Compound  Symmetry  System  Functional  Full width at half maximum of the defect emission at 300 K [eV]  HR factor of the defect
Li$_4$TaNb$_3$O$_{12}$  R3, no. 146  Ru incorporated on the Nb sublattice (Ru$_{\mathrm{Nb}}$)  the study of a defect (r2SCAN, along one configuration coordinate)  0.62  9.0